Q: What does r2SCAN give for GaGdO₃ (Pnma)?
A: The 1D u_rms(Gd) at 298 K is 0.066 Å, the 1D u_rms(Ga) at 298 K is 0.060 Å and the 1D u_rms(O) at 298 K is 0.073 Å.

Q: What does r2SCAN+rVV10 give for CsI₈K₃Rb₄ (R-3m)?
A: The 1D u_rms(Cs) at 298 K is 0.184 Å, the 1D u_rms(Rb) at 298 K is 0.192 Å, the 1D u_rms(K) at 298 K is 0.197 Å and the 1D u_rms(I) at 298 K is 0.192 Å.

Q: What does r2SCAN give for CdP₄ (P2₁/c)?
A: The 1D u_rms(Cd) at 298 K is 0.160 Å and the 1D u_rms(P) at 298 K is 0.090 Å.

Task: estimate the r2SCAN result for CuGe₂Zr (P4/nmm).
Answer: 1D u_rms(Zr) at 298 K 0.064 Å, 1D u_rms(Cu) at 298 K 0.083 Å and 1D u_rms(Ge) at 298 K 0.075 Å

Q: What does r2SCAN give for PrRhSn (P-62m)?
A: The 1D u_rms(Pr) at 298 K is 0.087 Å, the 1D u_rms(Rh) at 298 K is 0.090 Å and the 1D u_rms(Sn) at 298 K is 0.082 Å.

Q: What does r2SCAN give for Fe3Co4Ge2 (P-3m1)?
A: The 1D u_rms(Fe) at 298 K is 0.064 Å, the 1D u_rms(Co) at 298 K is 0.065 Å and the 1D u_rms(Ge) at 298 K is 0.066 Å.

Q: What does r2SCAN give for GaIn₃O₆ (R-3)?
A: The 1D u_rms(In) at 298 K is 0.063 Å, the 1D u_rms(Ga) at 298 K is 0.063 Å and the 1D u_rms(O) at 298 K is 0.073 Å.

Q: What does r2SCAN+rVV10 give for Ba₂P₂Se₆ (P2₁/c)?
A: The 1D u_rms(Ba) at 298 K is 0.130 Å, the 1D u_rms(P) at 298 K is 0.109 Å and the 1D u_rms(Se) at 298 K is 0.128 Å.

Task: estimate the r2SCAN+U result for ilmenite-type CoMnO₃.
Answer: 1D u_rms(Co) at 298 K 0.066 Å, 1D u_rms(Mn) at 298 K 0.054 Å and 1D u_rms(O) at 298 K 0.068 Å

Task: estimate the r2SCAN+rVV10 result for GaK₂NaP₂ (Ibam).
Answer: 1D u_rms(K) at 298 K 0.147 Å, 1D u_rms(Na) at 298 K 0.128 Å, 1D u_rms(Ga) at 298 K 0.100 Å and 1D u_rms(P) at 298 K 0.106 Å

Task: estimate the r2SCAN+rVV10 result for MgSn₄Te₅ (R-3m).
Answer: 1D u_rms(Mg) at 298 K 0.131 Å, 1D u_rms(Sn) at 298 K 0.123 Å and 1D u_rms(Te) at 298 K 0.102 Å

Task: estimate the r2SCAN result for U4FeGa12 (Im-3m).
Answer: 1D u_rms(U) at 298 K 0.065 Å, 1D u_rms(Fe) at 298 K 0.081 Å and 1D u_rms(Ga) at 298 K 0.085 Å